Simulation summary

compound & symmetry & system & theory & result \\
\hline
Ti$_5$C$_2$N$_3$ & Immm, No. 71 & (001)-plane biaxial strain: -3% & PBEsol+DMFT & largest lasting moment of a d shell in the paramagnet 0.099 μB; largest instantaneous moment of a d shell 1.479 μB; mass enhancement of the quasiparticles 1.132 \\
ordered Mg$_{0.5}$Zn$_{0.5}$Pt$_3$ & Fm-3m, No. 225 & (111)-plane biaxial strain: -1.6% & r2SCAN+SOC & density of states within about 0.2 eV of the Fermi level 0.842 states/eV per atom; energy relative to the unstrained cell 9.943 meV/atom; mean in-plane stress, positive in tension -7.007 GPa \\
Au$_3$Cd & I4/mmm, No. 139 & uniaxially strained by +2% along [110], zero transverse strain & r2SCAN & mean distance to the nearest neighbour 2.943 Å; shortest distance from Cd to its first shell of neighbours 2.943 Å; longest distance from Cd to its first shell of neighbours 3.002 Å \\
La$_6$In$_2$SnGe & F222, No. 22 & - & HSE06 & calculated band gap 0.00 eV \\